Computed values

N at an interstitial site (N_i) in Y2PtGe (P21/m) was studied in r2SCAN, where its E_b of one added N atom equals 0.84 eV, its volume occupied by a single inserted N atom equals 9.6 Å^3 and its change in total cell magnetisation on addition of one nitrogen atom equals 0.00 Bohr magnetons.
Within r2SCAN, NbMo (Pm-3m) is found to have a V/N of 16.7 Å^3/atom.
Within r2SCAN, RuIn3 (P42/mnm) is found to have a shear modulus G of 54 GPa and a Young modulus of 135 GPa.
Within a fit to the RPA's screening (on r²SCAN's bands), inverse spinel Mg2SnO4 (Imma) is found to have a range-separation parameter of the model dielectric function of 1.40 Å⁻¹.